DFT (r2SCAN) run on AuGaSn2 (space group R3m) finished: Re(ε) at 633 nm = -22, imaginary part of the dielectric constant at a wavelength of 633 nm = 20
DFT (r2SCAN) run on SrAg2SnSi (space group I4mm) finished: Re(ε) at 633 nm = 3.5, imaginary part of the dielectric constant at a wavelength of 633 nm = 8.6
DFT (r2SCAN) run on Y2SiP (space group Cmcm) finished: Re(ε) at 633 nm = 5.3, imaginary part of the dielectric constant at a wavelength of 633 nm = 11
r²SCAN+rVV10 run on AgGe3Te4 (space group Pm) finished: Re(ε) at 633 nm = 2.0, imaginary part of the dielectric constant at a wavelength of 633 nm = 38
r²SCAN+rVV10 run on Y2Sb2O (space group C2/m) finished: Re(ε) at 633 nm = 8.5, imaginary part of the dielectric constant at a wavelength of 633 nm = 9.6
DFT (r2SCAN) run on BaAgZn2 (space group R3m) finished: Re(ε) at 633 nm = -11, imaginary part of the dielectric constant at a wavelength of 633 nm = 8.7
r²SCAN+rVV10 run on Y4BeI5 (space group C2/m) finished: Re(ε) at 633 nm = 5.3, imaginary part of the dielectric constant at a wavelength of 633 nm = 4.8
DFT (r2SCAN) run on La2Ir4Ge3P (space group P-4m2) finished: Re(ε) at 633 nm = 1.0, imaginary part of the dielectric constant at a wavelength of 633 nm = 16
DFT (r2SCAN) run on CaLaRh2 (space group P4/mmm) finished: Re(ε) at 633 nm = -3.3, imaginary part of the dielectric constant at a wavelength of 633 nm = 15
DFT (r2SCAN) run on SrPdZn3 (space group Cmcm) finished: Re(ε) at 633 nm = -18, imaginary part of the dielectric constant at a wavelength of 633 nm = 15
DFT (r2SCAN) run on Hf4CN (space group Imma) finished: Re(ε) at 633 nm = 1.7, imaginary part of the dielectric constant at a wavelength of 633 nm = 16
DFT (r2SCAN) run on Ni2IrGa (space group P4/mmm) finished: Re(ε) at 633 nm = -1.9, imaginary part of the dielectric constant at a wavelength of 633 nm = 20
DFT (r2SCAN) run on Mg3CuAu2 (space group Cmmm) finished: Re(ε) at 633 nm = -29, imaginary part of the dielectric constant at a wavelength of 633 nm = 15
DFT (r2SCAN) run on Ca2Pt7Al12 (space group P-6) finished: Re(ε) at 633 nm = -3.7, imaginary part of the dielectric constant at a wavelength of 633 nm = 19
DFT (r2SCAN) run on Ag2AuZn5 (space group I4/mmm) finished: Re(ε) at 633 nm = -16, imaginary part of the dielectric constant at a wavelength of 633 nm = 17
DFT (r2SCAN) run on CaPtP (space group I41md) finished: Re(ε) at 633 nm = -5.4, imaginary part of the dielectric constant at a wavelength of 633 nm = 12
DFT (r2SCAN) run on Ta4GeB3 (space group P63/mmc) finished: Re(ε) at 633 nm = 3.3, imaginary part of the dielectric constant at a wavelength of 633 nm = 18
DFT (r2SCAN) run on La2Ni2In3 (space group C2/m) finished: Re(ε) at 633 nm = -4.4, imaginary part of the dielectric constant at a wavelength of 633 nm = 22
DFT (r2SCAN) run on Ca2NiCuAs2 (space group P-6m2) finished: Re(ε) at 633 nm = 4.9, imaginary part of the dielectric constant at a wavelength of 633 nm = 7.9
DFT (r2SCAN) run on TbCo2B2 (space group I4/mmm) finished: Re(ε) at 633 nm = 2.6, imaginary part of the dielectric constant at a wavelength of 633 nm = 16
DFT (r2SCAN) run on Sc4GaSnC2 (space group P-6m2) finished: Re(ε) at 633 nm = -0.70, imaginary part of the dielectric constant at a wavelength of 633 nm = 16
DFT (r2SCAN) run on Ni4PdSe8 (space group C2/m) finished: Re(ε) at 633 nm = -7.5, imaginary part of the dielectric constant at a wavelength of 633 nm = 17
DFT (r2SCAN) run on Ni2In2Ga (space group Immm) finished: Re(ε) at 633 nm = -0.64, imaginary part of the dielectric constant at a wavelength of 633 nm = 15
DFT (r2SCAN) run on BaGa2Sn6 (space group P4/mmm) finished: Re(ε) at 633 nm = -25, imaginary part of the dielectric constant at a wavelength of 633 nm = 39
DFT (r2SCAN) run on CaFeAl9 (space group P63/mmc) finished: Re(ε) at 633 nm = -3.9, imaginary part of the dielectric constant at a wavelength of 633 nm = 32
DFT (r2SCAN) run on Ti3Ta2NbC6 (space group C2/m) finished: Re(ε) at 633 nm = 4.1, imaginary part of the dielectric constant at a wavelength of 633 nm = 7.6
DFT (r2SCAN) run on SrPt2SnSb (space group P21/m) finished: Re(ε) at 633 nm = -8.0, imaginary part of the dielectric constant at a wavelength of 633 nm = 15
DFT (r2SCAN) run on Ta2Mn (space group Cmcm) finished: Re(ε) at 633 nm = 5.2, imaginary part of the dielectric constant at a wavelength of 633 nm = 34
DFT (r2SCAN) run on Pd3Cu2Au3 (space group Immm) finished: Re(ε) at 633 nm = -7.9, imaginary part of the dielectric constant at a wavelength of 633 nm = 16
DFT (r2SCAN) run on YNi2GeSi (space group I4mm) finished: Re(ε) at 633 nm = -0.55, imaginary part of the dielectric constant at a wavelength of 633 nm = 10
DFT (r2SCAN) run on Co2FeGa (space group Fm-3m) finished: Re(ε) at 633 nm = 9.5, imaginary part of the dielectric constant at a wavelength of 633 nm = 38
DFT (r2SCAN) run on Ti2MnCo3 (space group Cmmm) finished: Re(ε) at 633 nm = 19, imaginary part of the dielectric constant at a wavelength of 633 nm = 21